Crystal	Symmetry	System	Functional	Remark	Result
ruthenium monosilicide	Pm3̄m	I trapped at a vacancy of Ru, I adjacent to 8 Si and 6 Ru	r²SCAN+rVV10 on rescaled r²SCAN geometries	not checked against measurements; the small cell strains the interstitial, raising its energy	binding energy of interstitial I to the vacancy (positive if they attract, without zero-point energy) 5.04 eV; binding energy of interstitial I to the vacancy (positive if they attract, with zero-point energy from r2SCAN) 5.05 eV
nickel	Fm3̄m	I trapped at a vacancy, FM, I coordinated by 12 Ni	RPBE	not checked against measurements; the lowest interstitial has a host atom off its site, which may take a high barrier to reach; in the undisturbed crystal it would dissolve less, bind to vacancies more strongly and perhaps move faster; the small cell strains the interstitial, raising its energy	binding energy of interstitial I to the vacancy (positive if they attract, without zero-point energy) 5.42 eV; binding energy of interstitial I to the vacancy (positive if they attract, with zero-point energy) 5.42 eV
OsAl	Pm3̄m	I trapped at a vacancy of Os, I adjacent to 8 Al and 6 Os	r²SCAN+rVV10 on rescaled r²SCAN geometries	not checked against measurements; the lowest interstitial has a host atom off its site, which may take a high barrier to reach; the small cell strains the interstitial, raising its energy	binding energy of interstitial I to the vacancy (positive if they attract, without zero-point energy) 7.59 eV; binding energy of interstitial I to the vacancy (positive if they attract, with zero-point energy from r2SCAN) 7.60 eV
titanium carbide	Fm3̄m	I trapped at a vacancy of C, I adjacent to 6 Ti and 12 C	r2SCAN	not checked against measurements; the small cell strains the interstitial, raising its energy; the small cell strains the trapped impurity, raising its energy	binding energy of interstitial I to the vacancy (positive if they attract, without zero-point energy) 4.00 eV; binding energy of interstitial I to the vacancy (positive if they attract, with zero-point energy) 4.00 eV
IrAl	Pm3̄m	I trapped at a vacancy of Ir, I adjacent to 8 Al and 6 Ir	r2SCAN	not checked against measurements; the real crystal is probably full of vacancies, unlike this ideal one; the small cell strains the interstitial, raising its energy	binding energy of interstitial I to the vacancy (positive if they attract, without zero-point energy) 6.35 eV; binding energy of interstitial I to the vacancy (positive if they attract, with zero-point energy) 6.36 eV
trinickel silicide	Pm3̄m	I trapped at a vacancy of Ni, I coordinated by 11 Ni and 1 Si, one Si displaced from its lattice site onto the Ni sublattice	PBEsol on rescaled r²SCAN geometries	not checked against measurements; the lowest interstitial has a host atom off its site, which may take a high barrier to reach; the whole cell distorts with the interstitial, so it may depend much on the cell's size; the small cell strains the interstitial, raising its energy	binding energy of interstitial I to the vacancy (positive if they attract, without zero-point energy) 4.57 eV; binding energy of interstitial I to the vacancy (positive if they attract, with zero-point energy from r2SCAN) 4.57 eV